First-principles data

| compound | symmetry | functional | result |
|---|---|---|---|
| C$_{14}$H$_{28}$N$_{4}$O$_{18}$S$_{2}$V$_{2}$ | P$\bar{1}$ | r²SCAN+rVV10 | mean Bader basin volume (N) 10.7 Å³; mean Bader basin volume (H) 4.7 Å³; mean Bader basin volume (V) 7.6 Å³; mean Bader basin volume (C) 6.9 Å³; mean Bader basin volume (O) 16.1 Å³; mean Bader basin volume (S) 3.6 Å³ |
| Tl$_{4}$UO$_{2}$(CO$_{3}$)$_{3}$ | C2/c | r2SCAN | mean Bader basin volume (Tl) 29.7 Å³; mean Bader basin volume (U) 14.2 Å³; mean Bader basin volume (C) 3.4 Å³; mean Bader basin volume (O) 15.3 Å³ |
| C$_{39}$H$_{32}$CuIOP$_{2}$ | P1 | r²SCAN+rVV10 | mean Bader basin volume (Cu) 16.6 Å³; mean Bader basin volume (H) 6.8 Å³; mean Bader basin volume (C) 11.2 Å³; mean Bader basin volume (P) 11.2 Å³; mean Bader basin volume (O) 12.3 Å³; mean Bader basin volume (I) 55.8 Å³ |
| Yb$_{2}$O$_{2}$S | P$\bar{3}$m1 | r2SCAN | mean Bader basin volume (Yb) 12.8 Å³; mean Bader basin volume (O) 13.5 Å³; mean Bader basin volume (S) 25.3 Å³ |
| Sr$_{2}$ZnGa$_{5}$ intermetallic | Cmcm | r2SCAN | mean Bader basin volume (Sr) 19.7 Å³; mean Bader basin volume (Zn) 25.1 Å³; mean Bader basin volume (Ga) 23.4 Å³ |
| C16H28N2O5S | P1 | r²SCAN+rVV10 | mean Bader basin volume (C) 7.7 Å³; mean Bader basin volume (H) 6.5 Å³; mean Bader basin volume (O) 14.9 Å³; mean Bader basin volume (N) 17.0 Å³; mean Bader basin volume (S) 16.0 Å³ |
| HfTi2Nb2 | P21/m | r2SCAN | mean Bader basin volume (Hf) 19.0 Å³; mean Bader basin volume (Ti) 14.3 Å³; mean Bader basin volume (Nb) 22.7 Å³ |
| sodium cerium silver sulfide (NaCe$_{2}$Ag$_{3}$S$_{6}$) | C2/m | r2SCAN | mean Bader basin volume (Na) 9.0 Å³; mean Bader basin volume (Ag) 19.6 Å³; mean Bader basin volume (Ce) 18.5 Å³; mean Bader basin volume (S) 26.1 Å³ |
| AgGa6Al12 | R-3 | r2SCAN | mean Bader basin volume (Ag) 21.9 Å³; mean Bader basin volume (Ga) 21.6 Å³; mean Bader basin volume (Al) 15.0 Å³ |
| C$_{3}$H$_{7}$BaN$_{3}$O$_{3}$S$_{3}$ | P2$_{1}$/c | r²SCAN+rVV10 | mean Bader basin volume (Ba) 24.9 Å³; mean Bader basin volume (C) 7.2 Å³; mean Bader basin volume (O) 17.2 Å³; mean Bader basin volume (N) 14.5 Å³; mean Bader basin volume (H) 2.2 Å³; mean Bader basin volume (S) 29.0 Å³ |
| LiLaMg$_{11}$ intermetallic | C2/m | r2SCAN | mean Bader basin volume (Li) 4.0 Å³; mean Bader basin volume (La) 30.6 Å³; mean Bader basin volume (Mg) 20.2 Å³ |
| RbK2Gd(AsO4)2 | P-3m1, #164 | r2SCAN | mean Bader basin volume (Rb) 26.3 Å³; mean Bader basin volume (K) 18.8 Å³; mean Bader basin volume (Gd) 14.4 Å³; mean Bader basin volume (As) 7.9 Å³; mean Bader basin volume (O) 17.2 Å³ |